Computed values

According to optB86b-vdW on r2SCAN geometries, Ge dissolved in hexagonal MoC in P$\bar{6}$m2 (Δμ$_i$ ≤ 0 and vacancy E$_f$ ≥ 0 as the only bounds on the rich limits, no limits from other compounds) (remark: the same calculation in r2SCAN missed its lab check; this route is in doubt) has a Mo-rich equilibrium activation enthalpy of diffusion via V_Mo, with its most stable site as the zero of energy of 10.02 eV and an equilibrium E$_a$ for Mo-vacancy-assisted diffusion from the ground-state site, C-rich of 8.67 eV.

At the PBEsol on r2SCAN geometries level, Ni dissolved in hexagonal MoP in P$\bar{6}$m2 (Δμ$_i$ ≤ 0 and vacancy E$_f$ ≥ 0 as the only bounds on the rich limits, no limits from other compounds) (remark: the same calculation in r2SCAN missed its lab check) shows a Mo-rich equilibrium activation enthalpy of diffusion via V_Mo, with its most stable site as the zero of energy of 6.63 eV and an equilibrium E$_a$ for Mo-vacancy-assisted diffusion from the ground-state site, P-rich of 4.61 eV.

At the r²SCAN level, Bi dissolved in cubic Mo$_3$Al in Pm$\bar{3}$n (Δμ$_i$ ≤ 0 and vacancy E$_f$ ≥ 0 as the only bounds on the rich limits, no limits from other compounds) (remark: this method missed its lab check; this route is in doubt) shows a Mo-rich equilibrium activation enthalpy of diffusion via V_Mo, with its most stable site as the zero of energy of 7.64 eV and an equilibrium E$_a$ for Mo-vacancy-assisted diffusion from the ground-state site, Al-rich of 5.93 eV.

At the RPBE on r2SCAN geometries level, Nb dissolved in cubic Mo$_3$Si in Pm$\bar{3}$n (Δμ$_i$ ≤ 0 and vacancy E$_f$ ≥ 0 as the only bounds on the rich limits, no limits from other compounds) (remark: the same calculation in r2SCAN missed its lab check) shows a Mo-rich equilibrium activation enthalpy of diffusion via V_Mo, with its most stable site as the zero of energy of 5.03 eV and an equilibrium E$_a$ for Mo-vacancy-assisted diffusion from the ground-state site, Si-rich of 4.62 eV.